Calculated properties

Q: What does r2SCAN give for a neutral missing S atom in mercury indium sulfide [Fd-3m] (pure-element reservoirs, 28-atom supercell)?
A: The formation energy is 1.60 eV.

Task: estimate the PBEsol result for neutral interstitial Sc in ScBaB2O6 [R-3] (pure-element reservoirs, 30-atom supercell).
Answer: formation energy -8.51 eV

Task: estimate the r2SCAN result for Bi incorporated on the Sn sublattice in stannite SnHgCu2Te4 (1/4 substitution) (remark: doubtful: it includes the strain energy of another functional's geometry).
Answer: substitution energy 0.73 eV

Task: estimate the r2SCAN result for a neutral missing Nb atom (next to 8 Nb) in VNb3 [Fm-3m] (calculated in a cell of 32 atoms).
Answer: density of states within about 0.4 eV of the Fermi level 1.264 states/eV per atom

Task: estimate the PBEsol result for Fe substituting for Co in CoPt4 [I4/mmm] (1 in 5).
Answer: density of states within about 0.4 eV of the Fermi level 1.232 states/eV per atom, spin polarisation near the Fermi level -12.02 %, net spin moment of the cell 14.89 μB and largest spin moment on one atom 3.024 μB

Q: What does MVS give for Zr4CN3(110) surface [P4/mmm] (4.6 Å thin film)?
A: The density of states within about 0.2 eV of the Fermi level is 0.438 states/eV per atom.

Task: estimate the BEEF-vdW result for Mo2TaSi6(001) surface [C2/m] (9.0 Å thin film).
Answer: density of states within about 0.2 eV of the Fermi level 0.535 states/eV per atom

Q: What does HISS give for Ta incorporated on the Sc sublattice (8-fold site) in AgPt3Sc4 [R-3m] (1/16 substitution)?
A: The density of states within about 0.4 eV of the Fermi level is 0.460 states/eV per atom.

Task: estimate the r2SCAN result for a neutral missing Si atom in CuHf4Si [P4/mcc] (pure-element reservoirs, 24-atom supercell).
Answer: formation energy 3.54 eV

Q: What does PBEsol give for a neutral missing Mg atom (next to 10 Mg and 2 Si) in ZnMg14Si [P-6m2] (pure-element reservoirs, 32-atom supercell)?
A: The formation energy is 0.70 eV.

Q: What does HSE06 give for GaAl3P3Bi [R3m]?
A: The shear modulus (Hill average) is 43.62 GPa, the Young's modulus (Hill average) is 109.6 GPa, the elastic constant C11 is 139.8 GPa, the elastic constant C12 is 45.60 GPa, the elastic constant C13 is 38.82 GPa and the elastic constant C33 is 148.1 GPa.

Q: What does r2SCAN give for In6Co4Ca(001) surface [I-42m] (9.5 Å thin film)?
A: The mean distance to the nearest neighbour is 2.605 Å, the distance between the film's outermost nuclei is 9.155 Å and the shortest distance between two atoms is 2.313 Å.